Calculated properties

r2SCAN meta-GGA predicts that a random solid solution of Sc₂S₀.₇₅Se₂.₂₅ (space group Fddd) has a volume of 24 Å³ per atom.
r2SCAN meta-GGA gives a neutral missing Cu atom (VCu) in sulvanite copper niobium sulfide (at the Cu-rich extreme) a defect formation energy of 1.1 eV.
r2SCAN+U gives a CaFe₃O₅(130) slab (space group Cmcm) (CaO termination above 2 O, from the bulk band edges) an electron affinity of 2.5 eV.
HSE06 hybrid DFT gives an As₂SeS₂(110) slab (space group P2₁/c) (As termination above Se, from the bulk band edges) an ionization potential of 5.8 eV.
r2SCAN+rVV10 predicts that ScTeSe₄ (space group C2/m) has a calculated band gap of 0.0 eV.
r2SCAN meta-GGA gives a random solid solution of Zn₀.₂₅Mg₀.₇₅GeO₃ (space group R-3) a volume of 10 Å³ per atom.
HSE06 hybrid DFT gives P substituting for Te paired with P substituting for Te (PTe–PTe) in sphalerite zinc telluride a transition level above valence band (+1/0) of 0.19 eV, a transition level below conduction band (+1/0) of 2.05 eV, a transition level above valence band (0/-2) of 0.23 eV and a transition level below conduction band (0/-2) of 2.00 eV.
r2SCAN meta-GGA predicts that Ge and Pd on each other's sites in CaPd2Ge2 (space group I4/mmm) (charge: 0) has an energy to exchange two nearby atoms of 1.20 eV.
r2SCAN meta-GGA predicts that an antiperovskite Ni₃InN(100) slab (NiIn termination above Ni₂N) has a work function of 4.4 eV.
r2SCAN with HSE06 band edges predicts that interstitial P in anatase TiO2 (space group I41/amd) (in the growth that favours it most) (remark: further charges may be stable) has a formation energy with Fermi level at valence band top (charge +5) of -14.71 eV and a formation energy with Fermi level at valence band top (charge +4) of -11.19 eV.
r2SCAN meta-GGA predicts that a La₃Ni₄Si₄(100) slab (space group Immm) (La₃Ni₄Si₄ termination above La₃Ni₄Si₄) has a work function of 3.5 eV.
r2SCAN meta-GGA gives a TaV₂O₆(001) slab (space group P4₂/mnm) (VO₂ termination above TaO₂) a work function of 4.3 eV.
DD-RSH-CAM gives an interstitial H atom (Hᵢ) in In₈As₇P (space group F-43m) a transition level above valence band (+1/0) of 0.58 eV and a transition level below conduction band (+1/0) of 0.00 eV.
r2SCAN+rVV10 gives a rhenium dioxytrifluoride(001) slab (space group P2₁/c) (O termination above O and F) an outer atoms move out from slab middle (O) of 0.00 Å.
r2SCAN with HSE06 band edges gives Si on Ga's site in CdGa4As4Se (space group R3m) (site 3a at 0 0 0.4, in the growth that favours it most) a formation energy with Fermi level at valence band top (charge +1) of -0.55 eV and a formation energy with Fermi level at valence band top (charge 0) of 0.56 eV.
HSE06 hybrid DFT predicts that a native Pr interstitial (Prᵢ) in CsPrS₂ (space group R-3m) (remark: 4f levels left out) has a transition level above valence band (+3/+2) of 2.15 eV, a transition level below conduction band (+3/+2) of 0.85 eV, a transition level above valence band (+2/+1) of 2.56 eV, a transition level below conduction band (+2/+1) of 0.45 eV, a transition level above valence band (+1/0) of 2.76 eV and a transition level below conduction band (+1/0) of 0.25 eV.